DFT results

P21/c monoclinic phase of Hf0.5Zr0.5O2 with Er dopants at 6.25% of cation sites and charge-neutralizing O vacancies at 1.56% of sites, clamped to the polar phase's (001) plane at +2% biaxial strain, in its own lowest orientation, one quasi-random Hf15Zr15Er2O63 cell
functional: r2SCAN meta-GGA
remark: not checked against measurements
shortest cell edge in the pseudocubic setting: 5.167 angstrom
intermediate pseudocubic lattice constant: 5.173 angstrom
longest pseudocubic axis: 5.382 angstrom

Dy-doped, O-deficient tetragonal Hf0.5Zr0.5O2 (P42/nmc) with Dy on 6.25% of cation sites and compensating vacancies on 1.56% of O sites, stress-free, one quasi-random Hf15Zr15Dy2O63 cell
functional: r2SCAN meta-GGA
remark: not checked against measurements
shortest cell edge in the pseudocubic setting: 5.094 angstrom
intermediate pseudocubic lattice constant: 5.103 angstrom
longest pseudocubic axis: 5.194 angstrom

polar orthorhombic (Pca21) HfO2 with Al on 6.25% of the cation sites and compensating vacancies on 1.56% of the O sites, clamped to the polar phase's (111) plane at +1% biaxial strain, in its own lowest orientation, one quasi-random Hf30Al2O63 cell
functional: r2SCAN meta-GGA
remark: not checked against measurements
shortest cell edge in the pseudocubic setting: 5.021 angstrom
intermediate pseudocubic lattice constant: 5.055 angstrom
longest pseudocubic axis: 5.274 angstrom

HfO2 + 12.5 at.% Sm (cation basis), orthorhombic Pbca, antipolar, with 3.12% of O sites empty to balance the dopant charge, stress-free, one quasi-random Hf28Sm4O62 cell
functional: r2SCAN meta-GGA
remark: not checked against measurements
shortest cell edge in the pseudocubic setting: 5.082 angstrom
intermediate pseudocubic lattice constant: 5.142 angstrom
longest pseudocubic axis: 5.247 angstrom

antipolar orthorhombic (Pbca) Hf0.5Zr0.5O2 with Ga on 6.25% of the cation sites and compensating vacancies on 1.56% of the O sites, clamped to the polar phase's (111) plane at -3% biaxial strain, in its own lowest orientation, one quasi-random Hf15Zr15Ga2O63 cell
functional: DFT-LDA
remark: not checked against measurements
shortest cell edge in the pseudocubic setting: 4.904 angstrom
intermediate pseudocubic lattice constant: 4.971 angstrom
longest pseudocubic axis: 5.125 angstrom

non-polar orthorhombic (Pbcn) HfO2, clamped to the polar phase's (011) plane at +3% biaxial strain, in its own lowest orientation
functional: DFT-LDA
remark: not checked against measurements
shortest cell edge in the pseudocubic setting: 4.767 angstrom
intermediate pseudocubic lattice constant: 5.338 angstrom
longest pseudocubic axis: 5.605 angstrom

monoclinic (P21/c) ZrO2 with Ce on 6.25% of the cation sites, with the dopants filling adjacent cation planes in turn, normal to the polar phase's b axis, stress-free, Zr30Ce2O64 cell
functional: HSE06 hybrid DFT
remark: not checked against measurements
shortest cell edge in the pseudocubic setting: 5.178 angstrom
intermediate pseudocubic lattice constant: 5.212 angstrom
longest pseudocubic axis: 5.350 angstrom

La-doped, O-deficient tetragonal HfO2 (P42/nmc) with La on 6.25% of cation sites and compensating vacancies on 1.56% of O sites, clamped to the polar phase's (111) plane at +1% biaxial strain, in its own lowest orientation, one quasi-random Hf30La2O63 cell
functional: DFT (PBEsol)
remark: not checked against measurements; the tetragonal cell is distorted, and is tetragonal only on average
shortest cell edge in the pseudocubic setting: 5.114 angstrom
intermediate pseudocubic lattice constant: 5.135 angstrom
longest pseudocubic axis: 5.168 angstrom